| formula | space group | system | functional | result |
|---|---|---|---|---|
| V6O13 | Cm | - | r2SCAN+U | magnetic moment 0.21 μB per atom |
| orthorhombic AuSb3 | Cmmm, No. 65 | - | r2SCAN+rVV10 | field gradient Vzz (Au) -4.08 ×10²¹ V/m²; field gradient's asymmetry (Au) 0.91; quadrupole coupling size (Au) 54.0 MHz; highest NQR line (Au) 30.5 MHz |
| orthorhombic AuAgSr2 | Amm2, No. 38 | Mössbauer hyperfine parameters of 197Au | r²SCAN | quadrupole splitting (Au) 1.40 mm/s; field gradient Vzz (Au) 12.6 ×10²¹ V/m²; field gradient's asymmetry (Au) 0.56 |
| triclinic TcLa6Cl10 | P1, No. 1 | - | r2SCAN+rVV10 | volume 29.3 Å³ per atom |
| tetragonal Cu2PtPd9 | P4/mmm, No. 123 | - | r2SCAN + SOC | orbital moments (spins along c, Pt) 0.113 μB; orbital moments (spins along [110], Pt) 0.214 μB; orbital moments (spins along [110], Cu) 0.006 μB |
| tetragonal Ru4CoSc5 | P4/mmm, No. 123 | - | r²SCAN | Curie temperature 464 K; magnon bandwidth 499 meV |
| tetragonal NiSrN | P4/mmm, No. 123 | - | r²SCAN | quadrupole coupling size (Ni) 9.87 MHz; highest NQR line (Ni) 4.94 MHz; field gradient Vzz (N) -2.47 ×10²¹ V/m²; field gradient's asymmetry (N) 0.00; quadrupole coupling size (N) 1.22 MHz; highest NQR line (N) 0.914 MHz |
| tetragonal In2AsP | I-42d, No. 122 | V_P defect | HSE | transition level above valence band (+3/+1) 0.09 eV; transition level below conduction band (+3/+1) 0.82 eV; transition level above valence band (+1/-1) 0.80 eV; transition level below conduction band (+1/-1) 0.11 eV |